{"compound": "Zr8Fe2InGa5", "space_group": "I4/mmm, #139", "method": "r2SCAN", "density [g/cm³]": 7.360, "mean distance to the nearest neighbour [Å]": 2.857, "lattice constant a [Å]": 4.330, "lattice constant c [Å]": 31.41, "mean distance from the Zr site to its first shell of neighbours [Å]": 3.059}
{"compound": "Tl2AgSb", "space_group": "Amm2, #38", "method": "HSE06", "calculated band gap [eV]": 0.00}